Simulation summary

Crystal & Space group & System & Theory & Result \\
\hline
NbIrSi & Pnma & - & DFT (PBEsol) & DOS within ~0.4 eV of E$_{F}$ 0.392 states/eV per atom; Hill shear modulus 131.7 GPa; VRH-averaged elastic modulus E 338.8 GPa; Hill-averaged Poisson ratio 0.286; polycrystalline P-wave velocity 6.088 km s⁻¹; polycrystalline transverse sound velocity 3.333 km s⁻¹ \\
Ba$_{2}$Co$_{3}$P$_{3}$ & Immm & - & DFT (r2SCAN) & DOS within ~0.4 eV of E$_{F}$ 0.495 states/eV per atom; near-E$_{F}$ spin polarization -29.90 %; max. atomic spin moment m$_{s}$ 1.673 μB \\
Ni3Ir2PtCu9 & Cm & - & DFT (r2SCAN) & DOS within ~0.4 eV of E$_{F}$ 0.560 states/eV per atom; near-E$_{F}$ spin polarization -28.87 %; max. atomic spin moment m$_{s}$ 0.798 μB \\
HfV2SnS8 & P2/m & spins ferromagnetic & DFT (r2SCAN) & DOS within ~0.4 eV of E$_{F}$ 0.382 states/eV per atom; near-E$_{F}$ spin polarization 79.56 %; max. atomic spin moment m$_{s}$ 1.233 μB \\